[rVV10] Li2PbGeTe2SSe in Cm: mh* (harmonic average over directions) = 0.510 m_0
[OFR2] PbZn3SSe3 in Pmm2 (remark: doubtful): mh* (harmonic average over directions) = 0.485 m_0
[DFT-r2SCAN] cubic perovskite CsHgF3 in Pm-3m, biaxial ε∥ = -3.6%, (111) plane (remark: doubtful): mh* (harmonic average over directions) = 0.857 m_0
[DFT-PBEsol] ordered SrBr0.25Cl1.75 in Pm (remark: doubtful): mh* (harmonic average over directions) = 1.515 m_0
[DFT-PBEsol] CsTlCuAgBr3Cl in P1: mh* (harmonic average over directions) = 1.407 m_0, Voigt–Reuss–Hill shear modulus = 3.32 GPa, VRH Young's modulus = 8.89 GPa, ω_max(Γ) of the simulation cell = 376.9 cm-1, enthalpy of mixing ΔH_mix from the P1 end members CsTlCu2Br3Cl and CsTlAg2Br3Cl = -5.433 meV/atom, Voigt-Reuss-Hill Poisson ratio ν_VRH = 0.340
[DFT (LDA)] CsAlTe2 in C2 (remark: doubtful): mh* (harmonic average over directions) = 1.033 m_0
[DFT-r2SCAN] Na2GaI3 in Immm: mh* (harmonic average over directions) = 0.603 m_0
[SG4] BaAuH3 in R3m: mh* (harmonic average over directions) = 1.222 m_0, Voigt–Reuss–Hill shear modulus = 14.47 GPa, VRH Young's modulus = 37.18 GPa, elastic stiffness constant C11 = 66.70 GPa, elastic stiffness constant C12 = 26.52 GPa
[HLE16] YGaSe3 in R3m: mh* (harmonic average over directions) = 0.694 m_0
[r2SCAN+rVV10] Mg2CdZnS4 in Amm2: mh* (harmonic average over directions) = 0.626 m_0
[DFT-r2SCAN] BeZn3S3Se in R3m: mh* (harmonic average over directions) = 0.469 m_0
[optPBE-vdW] Na2CdGeTe2Se2 in C2: mh* (harmonic average over directions) = 1.901 m_0
[vdW-DF-cx] ordered Cd0.6Mg0.4S0.8Te0.2 in R3m: mh* (harmonic average over directions) = 0.458 m_0
[MVS] SrCaO4 in C2: mh* (harmonic average over directions) = 1.571 m_0
[vdW-DF2] ordered PbSnSe0.5STe0.5 in Cm: mh* (harmonic average over directions) = 0.271 m_0, enthalpy of mixing ΔH_mix from the Cm end members Pb2Sn2S3Te and Pb2Sn2Se3Te = -0.342 meV/atom
[DFT-PBEsol] SbAsO4 in I41md: mh* (harmonic average over directions) = 0.885 m_0
[mBEEF] BaBSe3 in P1 (remark: doubtful): mh* (harmonic average over directions) = 2.259 m_0
[TASK] Fr2NaScBr2Cl4 in I4/mmm: mh* (harmonic average over directions) = 1.743 m_0
[HSE03] ordered Al0.5Ga0.5P0.25As0.25Sb0.5 in Amm2: mh* (harmonic average over directions) = 0.181 m_0, enthalpy of mixing ΔH_mix from the Amm2 end members Ga4PAsSb2 and Al4PAsSb2 = 2.958 meV/atom
[DFT-r2SCAN] MgCd3Zn2O6 in P3m1: mh* (harmonic average over directions) = 0.517 m_0
[r2SCAN+rVV10] PbSn4O9 in C2: mh* (harmonic average over directions) = 1.924 m_0
[DFT-PBEsol] AgAl2AsSe2 in I-4m2: mh* (harmonic average over directions) = 0.281 m_0, Voigt–Reuss–Hill shear modulus = 22.57 GPa, VRH Young's modulus = 60.67 GPa, elastic stiffness constant C11 = 105.1 GPa, elastic stiffness constant C12 = 33.32 GPa
[optB88-vdW] HgMg3O4 in P-4m2 (remark: doubtful): mh* (harmonic average over directions) = 1.093 m_0
[r2SCAN+D3(BJ)] HfSn2S3Se3 in P3m1: mh* (harmonic average over directions) = 0.347 m_0
[AK13] HfSi3C4 in P-4m2: mh* (harmonic average over directions) = 0.818 m_0
[DFT-r2SCAN] Cu2MnTiS2Se2 in Fmm2 (remark: not the ground state; doubtful): mh* (harmonic average over directions) = 0.602 m_0
[mTASK] PbCdSe2 in R-3m: mh* (harmonic average over directions) = 0.566 m_0
[AM05] BaAlGaO4 in Cc: mh* (harmonic average over directions) = 1.685 m_0
[DFT-r2SCAN] BeCdHg2Te4 in P-42m: mh* (harmonic average over directions) = 0.174 m_0
[DFT-r2SCAN] Ba4OSe3 in R-3m: mh* (harmonic average over directions) = 0.594 m_0
[LAK] ordered Ga0.5Al0.5P0.5Sb0.5 in R3m: mh* (harmonic average over directions) = 0.172 m_0
[DFT-r2SCAN] MgCdZn2Te2S2 in Cm (remark: doubtful): mh* (harmonic average over directions) = 0.336 m_0